Task: estimate the r2SCAN result for Sr2Ca8Mg (C2/m).
Answer: net spin moment 0.11 μB per atom

Task: estimate the r2SCAN result for Mn3Pd12Ag (P4/mmm).
Answer: net spin moment 0.00 μB per atom